First-principles data

S-substitutional As in freestanding ML 2H-MoS2
functional: r2SCAN+rVV10
remark: not checked against measurements
formation energy when neutral (from solid As and α-S): 2.25 eV

monoclinic HfO2 (P21/c), Ru on Hf's site, net spin 3 μB at charge +1 and 2 μB at charge 0
functional: HSE06
remark: the host also self-traps holes; such values missed their lab check
emission width at 0 K (hole capture at charge 0): 0.48 eV

low-k organosilicate glass (SiCOH) with a 1:3 CH3:Si ratio (Si30C10O55H30 supercell), reaction Si-O + H2 → Si-H + H-O of one molecule with one Si-O bond, lowest-lying among such bonds considered
functional: PBE0-D3(BJ) on r2SCAN+rVV10 geometries
remark: barely checked against measurements; the glass is a bond-switching model; probably about 0.2 eV too low, to judge by coupled cluster on molecules
transition-state energy (relative to the free gas and the empty glass): 2.05 eV

the gas-phase dissociation Rh(CO)(NH3) → Rh(CO) + NH3
functional: CCSD(T)//ωB97X-D3(BJ)
remark: not checked against measurements
bond dissociation energy at 0 K: 1.43 eV